At the PBEsol level, Ag2Ge4As3P3 [P1] shows an enthalpy of formation of 0.04 eV atom⁻¹.
According to HSE06, TiNbPd$_{14}$ [Cmmm] has an enthalpy of formation of -0.44 eV atom⁻¹.
At the optB88-vdW level, Sr$_{7}$Ca$_{3}$ [P$\bar{1}$] (remark: doubtful: it includes the strain energy of another functional's geometry) shows an enthalpy of formation of 0.02 eV atom⁻¹.
At the rVV10 level, a freestanding sheet of AsSeCl [P6$_{3}$mc] (1L) shows an enthalpy of formation of -0.38 eV atom⁻¹.
At the HSE06 level, CsKH$_{2}$Br$_{4}$ [I422] shows an enthalpy of formation of -1.14 eV atom⁻¹.
According to PBEsol, MnWB$_{4}$ [P2$_{1}$/m] has an enthalpy of formation of -0.33 eV atom⁻¹.
At the PBEsol level, Hf$_{6}$AlInP$_{2}$ [Amm2] shows an enthalpy of formation of -0.65 eV atom⁻¹.
At the PBEsol level, CdZn$_{2}$O$_{3}$ [Cmc2$_{1}$] shows an enthalpy of formation of -1.32 eV atom⁻¹.
According to HSE06, Hf$_{4}$TiN$_{5}$ [I4/m] (remark: doubtful: it includes the strain energy of another functional's geometry) has an enthalpy of formation of -1.76 eV atom⁻¹.
According to PBEsol, TiTa$_{2}$Ru$_{6}$Al$_{3}$ [P$\bar{3}$m1] has an enthalpy of formation of -0.73 eV atom⁻¹.
At the r2SCAN level, PtAgBi$_{2}$ [P$\bar{3}$m1] shows an enthalpy of formation of -0.14 eV atom⁻¹.
At the r2SCAN+D3(BJ) level, a freestanding sheet of Hf$_{3}$PtS$_{8}$ [P2/m] (1L) shows an enthalpy of formation of -1.43 eV atom⁻¹.
At the LDA level, iron tetranitride [P$\bar{1}$] (remark: doubtful: it includes the strain energy of another functional's geometry) shows an enthalpy of formation of -0.03 eV atom⁻¹.
According to PBEsol, FrZnBi [P$\bar{6}$m2] has an enthalpy of formation of -0.22 eV atom⁻¹.
At the vdW-DF level, Sr$_{2}$LaTe$_{3}$ [P$\bar{3}$m1] (remark: doubtful: it includes the strain energy of another functional's geometry) shows an enthalpy of formation of -1.79 eV atom⁻¹.
At the LDA level, a freestanding sheet of AgBSe$_{2}$ [P$\bar{1}$] (1L) (remark: doubtful: it includes the strain energy of another functional's geometry) shows an enthalpy of formation of 0.11 eV atom⁻¹.